First-principles data

PET-OMat-S (machine-learned potential) gives Al₃MnLa (Pm-3m) a GH of 57.81 GPa, a Young's modulus E in the Hill approximation of 141.2 GPa, an elastic stiffness c11 of 231.8 GPa, an elastic stiffness c12 of 10.80 GPa, an elastic stiffness c44 of 36.30 GPa and a Hill-averaged Poisson ratio of 0.221. hybrid DFT (HSE06) gives Ba₂CaLa₃Ge₃Sn₃ (C2) (remark: doubtful: it includes the strain energy of another functional's geometry) a formation energy referenced to the Amm2 phases of CaLaGeSn and BaLaGeSn of 14.80 meV per atom. hybrid DFT (HSE06) predicts that a (010)-oriented ZnSr₂NAs surface (P2₁/m) (6.0 Å thin film) has a surface energy per unit area of 1.0 J/m². DFT (r2SCAN) predicts that Cd₈SeSTe₆ (Pm) has a cell volume per atom of 33 Å3/atom. hybrid DFT (HSE06) gives GaFeRuHf (F-43m) a net magnetic moment μ of 0.2 μ_B/atom. Stillinger-Weber (force field) predicts that a (100)-oriented Zn₃SSeTe surface (Imm2) (10.1 Å thin film) has a surface energy per unit area of 0.9 J/m². MACE-MPA-0 (machine-learned potential) gives KRbSn2SO2 (C2/m) (remark: doubtful: the cell and its end members may not have kept one structure) a formation energy referenced to the R-3m phases of KRbSn₂O₃ and KRbSn₂S₃ of 17.85 meV per atom. SG4 predicts that a sheet of ordered Sn₀.₅Ge₀.₅Se has a valence band maximum below the vacuum level of 4.0 eV. optB88-vdW predicts that neutral Pd on the Cu site in Sn₄CuPd (Fmmm) (periodic cell with 24 atoms) has a N(E) within ~0.4 eV of EF of 0.424 states/eV per atom. DFT (r2SCAN) predicts that a (100) film of Ca₄GeS₅ (thickness ≈ 9 Å, indices referred to the ordered cell, Zn substituted for the outermost Ca) has an E_vac − E_CBM of 3.1 eV. DFT (LDA) gives Pt substituting for Ag in Ag₂Au₄Pd₅ (P-1) (1-in-6 replacement) (remark: doubtful: it includes the strain energy of another functional's geometry) an energy of substitution of 0.4 eV. r2SCAN-L predicts that Sc5Ag4In (P4/mmm) has a N(E) within ~0.4 eV of EF of 0.952 states/eV per atom. DFT (r2SCAN) gives the (010) surface of HfPtSi2 (Pmn21) (11.4 Å film) an average nearest-neighbor distance ⟨dNN⟩ of 2.495 Å, a height difference between the highest and lowest nuclei in the film of 10.64 Å and a minimum nearest-neighbour distance of 2.349 Å. DFT (LDA) predicts that a (100)-oriented CrV₅ surface (Cmmm) (6.2 Å thin film) has a work function Φ of 5.1 eV. DFT-PBEsol predicts that a (001)-oriented EuH₂ surface (Pnma) (13.8 Å thin film) has a valence band maximum below the vacuum level of 2.1 eV. DFT (LDA) predicts that the (110) surface of Mo4Cr5 (I4/mmm) (12.6 Å film) has a N(E) within ~0.2 eV of EF of 0.919 states/eV per atom. LAK predicts that a neutral Sr vacancy (3-fold site) in orthorhombic Sr2Si (Pnma) (24-atom cell) has a calculated maximum bandgap in the neighbourhood of the Fermi energy of 0.938 eV and a calculated energy separation between the highest filled and lowest empty states of 0.000 eV. hybrid DFT (HSE06) predicts that a (100)-oriented Zn₄Sr₂Ba surface (Immm) (6.6 Å thin film) (remark: doubtful: it includes the strain energy of another functional's geometry) has a surface energy per unit area of 0.5 J/m². PET-OMat-S (machine-learned potential) predicts that InAlCuAgTe₄ (I-4) has a cell volume per atom of 31 Å3/atom. DFT (r2SCAN) predicts that Cu6Hf2ZrAs6 (P-31m) has a cell volume per atom of 17 Å3/atom. PET-MAD-S 1.6 (machine-learned potential) predicts that a neutral vacant Pb site (site 6 of 7) in Pb₇S₄Se₃ (Cm) (42-atom supercell, elemental reference states) has an E_f of 1.4 eV. optB88-vdW predicts that the (001) surface of TiTaO4 (P2/c) (5.0 Å film) (remark: doubtful) has a surface energy per unit area of 1.4 J/m². DFT-PBEsol predicts that a neutral La interstitial in LaBaTe₂ (P6₃/mmc) (32-atom supercell, elemental reference states) has an E_f of 2.6 eV. DFT-PBEsol predicts that a neutral vacant Cu site in In₄CuAu (P4/mmm) (24-atom supercell, elemental reference states) (remark: doubtful) has an E_f of 0.6 eV. HSEsol predicts that a neutral vacant C site (site 2 of 5) in MoTiZr₃C₅ (Cm) (periodic cell with 30 atoms) has a N(E) within ~0.4 eV of EF of 0.252 states/eV per atom. DFT-PBEsol predicts that Sn₆InCu₃Au₂ (R-3) has a cell volume per atom of 21 Å3/atom. r2SCAN+SOC predicts that the (100) surface of Mo2Rh2Pt5 (C2/m) (16.5 Å film) has a work function Φ of 5.0 eV. DFT (LDA) predicts that Cr substituting for Si in pyrite-type SiN₂ (1-in-16 replacement) has a net μ_spin per cell of 2 μ_B and a max. atomic spin moment ms of 2.000 μ_B. HISS+SOC gives a sheet of ordered HfS₁.₅Se₀.₅ (Pm) (4-layer slab) a calculated direct gap Eg,dir of 1.955 eV and a hole effective mass (harmonic mean over directions) of 0.247 m_e. hybrid DFT (HSE06) predicts that the (110) surface of Ta8Nb3 (C2/m) (8.9 Å film) has a work function Φ of 4.1 eV. DFT (r2SCAN) predicts that a (110)-oriented Al₃CuCo₂ surface (P4/mmm) (8.0 Å thin film) has a N(E) within ~0.2 eV of EF of 0.563 states/eV per atom. DFT (r2SCAN) predicts that VPd6Cu5 (Cmmm) has a cell volume per atom of 13 Å3/atom.